At the r2SCAN level, LiIn3 (Pnma) shows a magnetic moment of 0.0 μ_B/atom. At the r2SCAN level, Ba2HfOS3 (I4/mmm) shows a magnetic moment of 0.0 μ_B/atom. At the r2SCAN level, Fe3IrPd2 (P4/mmm) shows a heat of formation of -0.1 eV atom⁻¹. At the diffusion Monte Carlo on cohesion (with LDA's fixed nodes) level, CCs3I2 (R-3c) shows a diffusion Monte Carlo cohesive energy of 3.26 eV atom⁻¹. According to r2SCAN+DMFT at 600 K with a fixed double counting, paramagnetic, B2Ca2NiRh5 (P4/mbm) (double counting: fixed, bands: r2scan, kelvin: 600) has a paramagnetic DMFT band gap of 0.0 eV, a largest long-lived local moment along one axis in paramagnetic DMFT of 0.37 Bohr magnetons and a maximum root-mean-square z component of the instantaneous local moment in DMFT of 1.14 Bohr magnetons. According to HSE06, MgSc2WO4N2 (P1) has a calculated minimum direct band gap of 4.20 eV and a calculated energy gap including spin-orbit interaction of 3.99 eV. According to r2SCAN, FeLiTe2 (P-3m1) has a shear modulus G of 20 GPa and an elastic modulus of 52 GPa. At the PBEsol+DMFT at 600 K with a fixed double counting, paramagnetic level, CoNi8Si2 (Immm) (double counting: fixed, bands: pbesol, kelvin: 600) shows a paramagnetic DMFT band gap of 0.0 eV, a largest long-lived local moment along one axis in paramagnetic DMFT of 1.41 Bohr magnetons and a maximum root-mean-square z component of the instantaneous local moment in DMFT of 1.79 Bohr magnetons. At the r2SCAN level, NiPd3Si4 (P21/m) shows a B0 of 167 GPa. At the HSE06 level, Cs10Pb5Rb2S4Sn3Ti (P21/m) shows a calculated bandgap energy of 1.6 eV. At the r2SCAN+U level, pyr-iron(III) fluoride shows an energy gain of the most stable altermagnetic configuration over the lowest non-altermagnetic one of 0.0 meV per magnetic atom. According to r2SCAN, Al2B (P-6m2) has a heat of formation of 0.2 eV atom⁻¹. At the r2SCAN+rVV10 level, HfInTe5Y (P-1) shows a mean atomic volume of 34 Å3/atom. According to r2SCAN, Cs2PtF6 (cesium hexafluoroplatinate(IV)) (P-3m1) has a crystallographic density Dx of 5.67 g/cc, an E_compound − E_competing phases of -70 meV per atom and an atomization energy per atom of 3.77 eV atom⁻¹. At the r2SCANh level, BaSrVWO6 (R-3) shows a calculated bandgap energy of 1.1 eV. According to r2SCAN+U+rVV10, hematite (ferric oxide) has a maximum local moment m_max of 3.88 Bohr magnetons, a magnetization of 0.00 T and an energy by which FM order is favored over the best competing order of -260 meV per magnetic atom. Experimentally, Fe2O3 (R-3c) has an ordered moment of 4.9 μB (hematite, for Fe, bulk) and a saturation magnetisation of 0.00276 T (hematite (α), weak parasitic ferromagnetism, approximate).